Calculated properties

Compound, System, Functional, Result
"TiI4 + GeH2 → Ti(GeH2I)I3 (insertion, gas phase)", -, ωB97X-D3(BJ), "R_Ti–I (reacting bond in reactant 1) 2.49 angstrom; Ti-I Mayer BO (reacting bond, reactant 1) 1.33; Ti partial charge in the first reactant (Hirshfeld scheme) 0.17 e"
the reactant complex of the gas-phase protolysis TiI4 + CH3CH2OH → Ti(CH3CH2O)I3 + HI, singlet, ωB97X-D3(BJ), Ti–I distance (bond broken in the reaction) 2.58 angstrom; Mayer bond order for the titanium–iodine bond that undergoes cleavage in the reaction 1.10; H–O distance (bond broken in the reaction) 0.97 angstrom; Mayer bond order for the hydrogen–oxygen bond that undergoes cleavage in the reaction 0.92; r_Ti–O (bond formed during the reaction) 2.18 angstrom; MBO of the Ti–O bond that forms in the reaction 0.33